When Pb2CN2BrCl (space group Cm) is calculated with r2SCAN meta-GGA, the average distance between Cl and its 14 nearest neighbours is 3.491 Å and the average distance between Br and its 14 nearest neighbours is 3.563 Å.